Relaxed structures from a DFT study of the gas-phase insertion TaBr5 + GeH2 → Ta(GeH2Br)Br4

They can include metastable forms and fragments. Learned potentials proposed many of the starting structures.

A free molecule (5 Br, 1 Ge, 2 H and 1 Ta atoms, singlet), relaxed in ωB97X-D3(BJ):
9
pbc="F F F"
Ta 0.103 -0.422 0.96
Br -2.034 -1.446 0.3
Br 1.146 -2.559 1.323
Br 2.266 0.735 0.802
Br -0.628 0.526 3.08
Ge 0.032 0.29 -1.548
H 1.154 1.041 -2.279
H -1.079 -0.089 -2.536
Br -0.961 1.924 -0.103

The reactants' complex (5 Br, 1 Ge, 2 H and 1 Ta atoms, singlet), relaxed in ωB97X-D3(BJ):
9
pbc="F F F"
Ta 0.302 -0.126 -0.831
Br 1.072 2.21 -0.845
Br -0.531 -2.297 -0.079
Br -1.955 0.86 0.097
Br 2.565 -0.946 -0.987
Br -0.602 -0.168 -3.07
Ge -0.473 0.893 2.139
H 0.632 0.123 1.051
H -1.01 -0.55 2.525
